Relaxed structures from a DFT study of SiF3 adsorbed on Si-terminated tetragonal WSi2(112) precovered with 9.6 F per nm²

They can include metastable forms and reference structures, such as a clean host or a free molecule. Learned potentials proposed many of the starting structures, and made any amorphous part.

A slab (F15Si61W24), relaxed in rev-vdW-DF2 with the first 48 atoms held:
100
Lattice="12.8777 0 0 -3.2607 9.6582 0 0 0 25" pbc="T T F"
Si 3.079 3.092 6
Si 9.518 3.092 6
Si -0.154 6.311 6
Si 6.285 6.311 6
Si 3.051 9.531 6
Si 9.49 9.531 6
Si 5.51 2.3 6.67
Si 11.949 2.3 6.67
Si 2.276 5.519 6.67
Si 8.715 5.519 6.67
Si -0.957 8.739 6.67
Si 5.482 8.739 6.67
W 1.479 1.485 7.322
W 7.918 1.485 7.322
W 4.685 4.705 7.322
W 11.124 4.705 7.322
W 1.451 7.924 7.322
W 7.89 7.924 7.322
Si 3.887 0.671 7.973
Si 10.326 0.671 7.973
Si 0.654 3.89 7.973
Si 7.093 3.89 7.973
Si 3.86 7.109 7.973
Si 10.299 7.109 7.973
Si 3.085 3.098 8.643
Si 9.524 3.098 8.643
Si -0.148 6.317 8.643
Si 6.29 6.317 8.643
Si 3.057 9.537 8.643
Si 9.496 9.537 8.643
W 5.493 2.283 9.294
W 11.932 2.283 9.294
W 2.26 5.503 9.294
W 8.699 5.503 9.294
W -0.973 8.722 9.294
W 5.465 8.722 9.294
Si 1.462 1.468 9.946
Si 7.901 1.468 9.946
Si 4.668 4.688 9.946
Si 11.107 4.688 9.946
Si 1.435 7.907 9.946
Si 7.874 7.907 9.946
Si 3.893 0.676 10.616
Si 10.332 0.676 10.616
Si 0.66 3.896 10.616
Si 7.099 3.896 10.616
Si 3.866 7.115 10.616
Si 10.304 7.115 10.616
W 3.062 3.08 11.216
W 9.49 3.088 11.25
W 3.051 9.526 11.216
W 9.493 9.519 11.214
W -0.16 6.31 11.294
W 6.293 6.323 11.309
Si 2.247 5.526 11.883
Si -0.935 8.726 11.885
Si 5.497 8.733 11.905
Si 5.495 2.269 11.961
Si 11.939 2.306 11.983
Si 8.705 5.498 12.017
Si 7.935 7.944 12.594
Si 7.874 1.485 12.736
Si 4.622 4.635 12.679
Si 11.138 4.725 12.731
Si 1.42 1.465 12.764
Si 1.385 7.841 12.893
W 3.885 7.139 13.133
W 10.369 7.184 13.145
W 3.914 0.69 13.176
W 10.363 0.693 13.185
W 0.712 3.925 13.159
W 7.071 3.932 13.193
Si 3.057 3.043 13.771
Si 9.62 3.062 13.786
Si 2.989 9.489 13.757
Si 9.436 9.495 13.766
Si 6.041 6.156 13.988
Si -0.258 6.178 14.149
Si 2.598 5.385 14.459
Si -1.07 9.027 14.475
Si 5.312 9.097 14.511
Si 8.535 4.835 14.953
F 9.454 6.232 15.041
F -0.353 2.826 15.092
F 6.036 2.837 15.098
F 6.846 6.86 15.264
Si 4.852 1.642 15.36
Si 11.362 1.618 15.372
F 2.645 5.333 16.07
F -1.169 9.022 16.085
F 5.203 9.063 16.113
F 12.198 0.631 16.342
F 5.643 0.68 16.383
F 3.877 2.427 16.378
F 10.423 2.35 16.456
F 8.331 4.548 16.5
Si -0.246 6.15 16.561
F 0.136 4.702 17.09
F -1.699 6.448 17.132
F 0.77 7.208 17.165

A slab (F15Si61W24), relaxed in rev-vdW-DF2 with the first 48 atoms held:
100
Lattice="12.8777 0 0 -3.2607 9.6582 0 0 0 25" pbc="T T F"
Si 3.079 3.092 6
Si 9.518 3.092 6
Si -0.154 6.311 6
Si 6.285 6.311 6
Si 3.051 9.531 6
Si 9.49 9.531 6
Si 5.51 2.3 6.67
Si 11.949 2.3 6.67
Si 2.276 5.519 6.67
Si 8.715 5.519 6.67
Si -0.957 8.739 6.67
Si 5.482 8.739 6.67
W 1.479 1.485 7.322
W 7.918 1.485 7.322
W 4.685 4.705 7.322
W 11.124 4.705 7.322
W 1.451 7.924 7.322
W 7.89 7.924 7.322
Si 3.887 0.671 7.973
Si 10.326 0.671 7.973
Si 0.654 3.89 7.973
Si 7.093 3.89 7.973
Si 3.86 7.109 7.973
Si 10.299 7.109 7.973
Si 3.085 3.098 8.643
Si 9.524 3.098 8.643
Si -0.148 6.317 8.643
Si 6.29 6.317 8.643
Si 3.057 9.537 8.643
Si 9.496 9.537 8.643
W 5.493 2.283 9.294
W 11.932 2.283 9.294
W 2.26 5.503 9.294
W 8.699 5.503 9.294
W -0.973 8.722 9.294
W 5.465 8.722 9.294
Si 1.462 1.468 9.946
Si 7.901 1.468 9.946
Si 4.668 4.688 9.946
Si 11.107 4.688 9.946
Si 1.435 7.907 9.946
Si 7.874 7.907 9.946
Si 3.893 0.676 10.616
Si 10.332 0.676 10.616
Si 0.66 3.896 10.616
Si 7.099 3.896 10.616
Si 3.866 7.115 10.616
Si 10.304 7.115 10.616
W 3.06 3.075 11.216
W 9.492 3.092 11.249
W 3.048 9.522 11.229
W 9.492 9.515 11.214
W -0.149 6.323 11.304
W 6.294 6.319 11.312
Si 2.257 5.51 11.903
Si -0.953 8.736 11.9
Si 5.495 8.73 11.941
Si 5.494 2.268 11.973
Si 11.94 2.297 11.985
Si 8.693 5.502 12.02
Si 1.471 7.927 12.634
Si 7.927 7.941 12.606
Si 7.879 1.472 12.735
Si 4.618 4.625 12.697
Si 11.093 4.684 12.687
Si 1.413 1.461 12.774
W 3.883 7.128 13.127
W 3.908 0.691 13.177
W 10.365 0.693 13.18
W 0.695 3.939 13.165
W 7.069 3.927 13.195
W 10.382 7.167 13.154
Si 9.589 3.04 13.797
Si 3.05 3.051 13.771
Si 2.961 9.45 13.807
Si 9.43 9.483 13.765
Si -0.305 6.134 13.995
Si 6.038 6.154 13.998
Si 2.624 5.391 14.515
Si -1.071 9.037 14.513
Si 5.23 9.14 14.555
Si 8.544 4.824 14.961
F 6.027 2.775 15.137
F -0.349 2.885 15.103
F 9.48 6.212 15.076
F 6.838 6.833 15.291
Si 4.793 1.636 15.372
Si 11.399 1.639 15.352
F 0.328 6.784 15.378
F 2.638 5.251 16.114
F -1.226 9.046 16.111
F 12.275 0.67 16.306
F 5.478 0.621 16.423
F 3.825 2.46 16.367
F 10.447 2.322 16.458
F 8.331 4.526 16.506
Si 5.126 9.12 16.915
F 4.069 8.059 17.44
F 8.032 0.897 17.492
F 6.553 8.726 17.493

A slab (F15Si61W24), relaxed in rev-vdW-DF2 with the first 48 atoms held:
100
Lattice="12.8777 0 0 -3.2607 9.6582 0 0 0 25" pbc="T T F"
Si 3.079 3.092 6
Si 9.518 3.092 6
Si -0.154 6.311 6
Si 6.285 6.311 6
Si 3.051 9.531 6
Si 9.49 9.531 6
Si 5.51 2.3 6.67
Si 11.949 2.3 6.67
Si 2.276 5.519 6.67
Si 8.715 5.519 6.67
Si -0.957 8.739 6.67
Si 5.482 8.739 6.67
W 1.479 1.485 7.322
W 7.918 1.485 7.322
W 4.685 4.705 7.322
W 11.124 4.705 7.322
W 1.451 7.924 7.322
W 7.89 7.924 7.322
Si 3.887 0.671 7.973
Si 10.326 0.671 7.973
Si 0.654 3.89 7.973
Si 7.093 3.89 7.973
Si 3.86 7.109 7.973
Si 10.299 7.109 7.973
Si 3.085 3.098 8.643
Si 9.524 3.098 8.643
Si -0.148 6.317 8.643
Si 6.29 6.317 8.643
Si 3.057 9.537 8.643
Si 9.496 9.537 8.643
W 5.493 2.283 9.294
W 11.932 2.283 9.294
W 2.26 5.503 9.294
W 8.699 5.503 9.294
W -0.973 8.722 9.294
W 5.465 8.722 9.294
Si 1.462 1.468 9.946
Si 7.901 1.468 9.946
Si 4.668 4.688 9.946
Si 11.107 4.688 9.946
Si 1.435 7.907 9.946
Si 7.874 7.907 9.946
Si 3.893 0.676 10.616
Si 10.332 0.676 10.616
Si 0.66 3.896 10.616
Si 7.099 3.896 10.616
Si 3.866 7.115 10.616
Si 10.304 7.115 10.616
W 3.066 3.09 11.223
W 9.495 3.08 11.223
W 6.273 6.303 11.235
W 3.055 9.525 11.222
W 9.491 9.528 11.228
W -0.136 6.319 11.317
Si 2.264 5.508 11.922
Si 8.655 5.529 11.927
Si -0.943 8.735 11.944
Si 5.516 8.691 11.929
Si 5.499 2.3 11.988
Si 11.944 2.295 11.988
Si 1.485 7.937 12.634
Si 7.917 7.945 12.601
Si 7.865 1.476 12.73
Si 11.065 4.637 12.713
Si 4.685 4.685 12.679
Si 1.434 1.467 12.759
W 10.326 7.128 13.129
W 3.925 0.709 13.173
W 10.351 0.708 13.178
W 0.676 3.948 13.179
W 7.111 3.964 13.205
W 3.929 7.126 13.174
Si 3.075 3.063 13.772
Si 9.475 3.059 13.774
Si 2.975 9.44 13.791
Si 9.399 9.44 13.812
Si -0.374 6.143 14.028
Si 2.611 5.376 14.526
Si 8.976 5.448 14.527
Si 5.392 8.99 14.517
Si 5.867 5.945 14.561
Si -1.19 9.133 14.559
F -0.348 2.807 15.133
F 6.157 2.822 15.072
F 6.976 7.067 15.139
Si 4.944 1.663 15.338
F 0.34 6.874 15.329
Si 11.279 1.684 15.359
F 5.389 5.327 15.973
F 2.5 5.277 16.12
F 9.016 5.316 16.125
F 5.25 9.022 16.116
F 5.748 0.683 16.339
F 10.318 2.535 16.34
F 11.94 0.665 16.419
F 3.994 2.439 16.379
Si -1.309 9.128 16.919
F -2.389 8.086 17.433
F 1.611 0.917 17.475
F 0.104 8.725 17.52

A slab (F15Si61W24), relaxed in rev-vdW-DF2 with the first 48 atoms held:
100
Lattice="12.8777 0 0 -3.2607 9.6582 0 0 0 25" pbc="T T F"
Si 3.079 3.092 6
Si 9.518 3.092 6
Si -0.154 6.311 6
Si 6.285 6.311 6
Si 3.051 9.531 6
Si 9.49 9.531 6
Si 5.51 2.3 6.67
Si 11.949 2.3 6.67
Si 2.276 5.519 6.67
Si 8.715 5.519 6.67
Si -0.957 8.739 6.67
Si 5.482 8.739 6.67
W 1.479 1.485 7.322
W 7.918 1.485 7.322
W 4.685 4.705 7.322
W 11.124 4.705 7.322
W 1.451 7.924 7.322
W 7.89 7.924 7.322
Si 3.887 0.671 7.973
Si 10.326 0.671 7.973
Si 0.654 3.89 7.973
Si 7.093 3.89 7.973
Si 3.86 7.109 7.973
Si 10.299 7.109 7.973
Si 3.085 3.098 8.643
Si 9.524 3.098 8.643
Si -0.148 6.317 8.643
Si 6.29 6.317 8.643
Si 3.057 9.537 8.643
Si 9.496 9.537 8.643
W 5.493 2.283 9.294
W 11.932 2.283 9.294
W 2.26 5.503 9.294
W 8.699 5.503 9.294
W -0.973 8.722 9.294
W 5.465 8.722 9.294
Si 1.462 1.468 9.946
Si 7.901 1.468 9.946
Si 4.668 4.688 9.946
Si 11.107 4.688 9.946
Si 1.435 7.907 9.946
Si 7.874 7.907 9.946
Si 3.893 0.676 10.616
Si 10.332 0.676 10.616
Si 0.66 3.896 10.616
Si 7.099 3.896 10.616
Si 3.866 7.115 10.616
Si 10.304 7.115 10.616
W 3.057 3.091 11.25
W 9.492 3.092 11.247
W 9.503 9.514 11.217
W -0.157 6.304 11.264
W 6.283 6.326 11.297
W 3.038 9.508 11.256
Si 2.26 5.518 11.885
Si -0.96 8.717 11.888
Si 5.502 2.263 11.965
Si 11.939 2.286 11.963
Si 8.693 5.505 11.991
Si 5.481 8.726 12.091
Si 7.941 7.971 12.563
Si 1.449 1.472 12.711
Si 7.933 1.486 12.726
Si 4.61 4.62 12.729
Si 11.108 4.687 12.691
Si 1.419 7.912 12.795
W 3.866 0.672 13.125
W 0.679 3.912 13.149
W 10.352 7.132 13.127
W 10.446 0.741 13.207
W 7.074 3.953 13.171
W 3.832 7.089 13.218
Si 3.042 3.05 13.848
Si 9.572 3.04 13.8
Si -0.213 6.265 13.841
Si 9.487 9.448 13.788
Si 3.182 9.502 13.814
Si 6.091 6.191 13.903
Si 2.327 5.477 14.495
Si -1.003 8.888 14.51
Si 8.545 4.85 14.931
Si 5.154 1.527 15
F 9.526 6.206 15.044
F 7.01 7.032 15.003
F 6.137 2.89 15.069
F -0.264 2.985 15.079
Si 11.487 1.741 15.363
Si 4.221 7.66 15.694
F 5.259 8.873 15.964
F 2.168 5.326 16.093
F 12.376 0.811 16.346
F 10.542 2.444 16.46
F 8.291 4.592 16.478
F 2.894 8.133 16.48
F 4.951 1.308 16.561
F 4.788 6.458 16.603
Si -1.143 8.598 16.843
F -2.514 7.901 17.248
F 0.031 7.637 17.319
F 2.24 0.316 17.622

A slab (F12Si60W24), relaxed in rev-vdW-DF2 with the first 48 atoms held:
96
Lattice="12.8777 0 0 -3.2607 9.6582 0 0 0 25" pbc="T T F"
Si 3.079 3.092 6
Si 9.518 3.092 6
Si -0.154 6.311 6
Si 6.285 6.311 6
Si 3.051 9.531 6
Si 9.49 9.531 6
Si 5.51 2.3 6.67
Si 11.949 2.3 6.67
Si 2.276 5.519 6.67
Si 8.715 5.519 6.67
Si -0.957 8.739 6.67
Si 5.482 8.739 6.67
W 1.479 1.485 7.322
W 7.918 1.485 7.322
W 4.685 4.705 7.322
W 11.124 4.705 7.322
W 1.451 7.924 7.322
W 7.89 7.924 7.322
Si 3.887 0.671 7.973
Si 10.326 0.671 7.973
Si 0.654 3.89 7.973
Si 7.093 3.89 7.973
Si 3.86 7.109 7.973
Si 10.299 7.109 7.973
Si 3.085 3.098 8.643
Si 9.524 3.098 8.643
Si -0.148 6.317 8.643
Si 6.29 6.317 8.643
Si 3.057 9.537 8.643
Si 9.496 9.537 8.643
W 5.493 2.283 9.294
W 11.932 2.283 9.294
W 2.26 5.503 9.294
W 8.699 5.503 9.294
W -0.973 8.722 9.294
W 5.465 8.722 9.294
Si 1.462 1.468 9.946
Si 7.901 1.468 9.946
Si 4.668 4.688 9.946
Si 11.107 4.688 9.946
Si 1.435 7.907 9.946
Si 7.874 7.907 9.946
Si 3.893 0.676 10.616
Si 10.332 0.676 10.616
Si 0.66 3.896 10.616
Si 7.099 3.896 10.616
Si 3.866 7.115 10.616
Si 10.304 7.115 10.616
W 3.06 3.079 11.221
W 3.045 9.517 11.225
W 9.483 9.517 11.225
W 9.495 3.08 11.261
W -0.149 6.321 11.305
W 6.294 6.32 11.316
Si 2.252 5.508 11.896
Si -0.954 8.735 11.903
Si 5.502 8.721 11.869
Si 5.483 2.27 11.969
Si 11.944 2.295 11.97
Si 8.696 5.5 12.018
Si 1.466 7.925 12.637
Si 7.939 7.932 12.604
Si 7.858 1.489 12.714
Si 4.615 4.629 12.7
Si 11.096 4.68 12.685
Si 1.408 1.46 12.778
W 3.886 7.135 13.147
W 3.906 0.692 13.186
W 10.377 0.693 13.226
W 0.693 3.936 13.163
W 7.065 3.928 13.192
W 10.381 7.162 13.153
Si 3.051 3.045 13.781
Si 9.581 3.04 13.804
Si 2.947 9.492 13.796
Si 9.449 9.482 13.78
Si -0.304 6.134 13.991
Si 6.06 6.142 13.991
Si 5.269 9.036 14.287
Si 2.613 5.364 14.5
Si -1.078 9.041 14.52
Si 8.549 4.821 14.955
F 6.013 2.838 15.115
F -0.328 2.893 15.131
F 9.476 6.21 15.084
F 6.808 6.804 15.321
Si 4.831 1.644 15.372
Si 11.405 1.672 15.384
F 0.329 6.775 15.379
F 2.638 5.269 16.105
F -1.226 9.034 16.121
F 5.646 0.683 16.389
F 12.237 0.686 16.358
F 3.862 2.401 16.415
F 10.451 2.378 16.475
F 8.314 4.521 16.499
